amorphous SiO2 with 4.1 OH per 100 Å² of surface, reaction O-H* + MoCl5 → O-MoCl4* + HCl at a full inhibitor layer of butyl(dimethylamino)dimethylsilane (bound by SiMe2(nBu)(NMe2) + H* → SiC6H15* + C2H7N; 2.1 per nm²), less one molecule per cell,, 1.45 nm² cell; r2SCAN+rVV10 (remark: one patch of a glass that a learned potential made; the slab has a lower form); QTAIM charge of the reacting O atom at the transition state -1.39 e; QTAIM charge of the reacting H atom at the transition state 0.51 e; QTAIM charge of the reacting Mo atom at the transition state 2.18 e; QTAIM charge of the reacting Cl atom at the transition state -0.50 e